According to DFT-r2SCAN, (V_O + H) near the interface of amorphous SiO2 with overlying orthorhombic HfO2(100) (0.7 Å into the orthorhombic HfO2 from interface 1) (remark: one site in one model; the passivant doesn't stay bonded at the defect; the defect moves or rebonds away from this site; its depth differs with its charge; this method missed its lab check) has an O–H bond length in charge state +3 of 0.969 Å, a harmonic-approximation O-H stretch wavenumber ν̃ at q = +3 of 3707 cm^-1, an anharmonically corrected O-H stretching frequency, q = +3 of 3533 cm^-1, a harmonic ν(O-D) at q = +3 of 2699 cm^-1 and an anharmonic O-D stretching frequency, charge state +3 of 2606 cm^-1.